Formula, Symmetry, Theory, Result
monoclinic Zn6Pt2Mn, "C2/m, #12", r2SCAN, mean Bader charge (Mn) 0.81 e; mean Bader charge (Pt) -1.09 e; mean Bader charge (Zn) 0.23 e
monoclinic WCrLaCaO6, "Pc, #7", r2SCAN+U, mean Bader charge (Ca) 1.61 e; mean Bader charge (La) 2.13 e; mean Bader charge (Cr) 1.87 e; mean Bader charge (W) 2.45 e; mean Bader charge (O) -1.34 e
orthorhombic AgOHF, "P212121, #19", r2SCAN, mean Bader charge (Ag) 1.12 e; mean Bader charge (O) -1.04 e; mean Bader charge (H) 0.65 e; mean Bader charge (F) -0.73 e
WPd9Cu2, P4/mmm, r2SCAN, mean Bader charge (W) 1.19 e; mean Bader charge (Pd) -0.19 e; mean Bader charge (Cu) 0.28 e
triclinic HgGeS3, "P-1, #2", r2SCAN+rVV10, mean Bader charge (Hg) 0.61 e; mean Bader charge (Ge) 1.42 e; mean Bader charge (S) -0.67 e
triclinic Pt2Pd13, "P-1, #2", r2SCAN, mean Bader charge (Pd) 0.03 e; mean Bader charge (Pt) -0.19 e
trigonal Zn2K3CsH8, "P-3m1, #164", r2SCAN, mean Bader charge (Cs) 0.81 e; mean Bader charge (K) 0.83 e; mean Bader charge (Zn) 0.57 e; mean Bader charge (H) -0.55 e
AlSiAsSe, P3m1, r2SCAN+rVV10, mean Bader charge (Al) 2.10 e; mean Bader charge (Si) 0.24 e; mean Bader charge (As) -0.84 e; mean Bader charge (Se) -1.50 e
Ti5Mo4Zn, P4/mmm, r2SCAN, mean Bader charge (Ti) 1.09 e; mean Bader charge (Mo) -1.13 e; mean Bader charge (Zn) -0.96 e
monoclinic Rh3LaSb2, "C2/m, #12", r2SCAN, mean Bader charge (La) 1.58 e; mean Bader charge (Rh) -0.58 e; mean Bader charge (Sb) 0.08 e
SrAg2BSe4, I222, r2SCAN, mean Bader charge (Ag) 0.31 e; mean Bader charge (Sr) 1.54 e; mean Bader charge (B) 0.86 e; mean Bader charge (Se) -0.76 e
Ca5PdZn4, P4/mmm, r2SCAN, mean Bader charge (Ca) 1.30 e; mean Bader charge (Pd) -1.47 e; mean Bader charge (Zn) -1.25 e
AgCuF3, P21/c, r2SCAN+U, mean Bader charge (Ag) 0.79 e; mean Bader charge (Cu) 1.43 e; mean Bader charge (F) -0.74 e
orthorhombic PdCo2, "Pnma, #62", r2SCAN, mean Bader charge (Co) 0.24 e; mean Bader charge (Pd) -0.48 e
monoclinic Al2AuCu3, "C2/m, #12", r2SCAN, mean Bader charge (Cu) -0.39 e; mean Bader charge (Au) -1.92 e; mean Bader charge (Al) 1.55 e
taaffeite (Al8BeMg3O16), -, r2SCAN, mean Bader charge (Mg) 1.75 e; mean Bader charge (Be) 1.75 e; mean Bader charge (Al) 2.58 e; mean Bader charge (O) -1.73 e
monoclinic NbZrY2N4, "P2/m, #10", r2SCAN, mean Bader charge (Y) 1.82 e; mean Bader charge (Zr) 2.11 e; mean Bader charge (Nb) 1.90 e; mean Bader charge (N) -1.91 e
monoclinic Pb3Se2O6Cl2, "C2/c, #15", r2SCAN, mean Bader charge (Pb) 1.47 e; mean Bader charge (Se) 2.03 e; mean Bader charge (Cl) -0.72 e; mean Bader charge (O) -1.17 e
monoclinic MgLiBr3, "C2/m, #12", r2SCAN+rVV10, mean Bader charge (Li) 0.91 e; mean Bader charge (Mg) 1.72 e; mean Bader charge (Br) -0.88 e
hexagonal Zn3LaSb3, "P63/mmc, #194", r2SCAN+rVV10, mean Bader charge (La) 1.56 e; mean Bader charge (Zn) 0.36 e; mean Bader charge (Sb) -0.88 e
Mn3As2, C2/m, r2SCAN, mean Bader charge (Mn) 0.82 e; mean Bader charge (As) -1.23 e
monoclinic Ga6IrNi5, "C2/m, #12", r2SCAN, mean Bader charge (Ni) -0.30 e; mean Bader charge (Ir) -1.18 e; mean Bader charge (Ga) 0.44 e
C16H18O2, P21/c, r2SCAN+rVV10, mean Bader charge (C) 0.10 e; mean Bader charge (H) 0.04 e; mean Bader charge (O) -1.16 e
CdZn3O4, Pmn21, r2SCAN, mean Bader charge (Cd) 1.22 e; mean Bader charge (Zn) 1.28 e; mean Bader charge (O) -1.27 e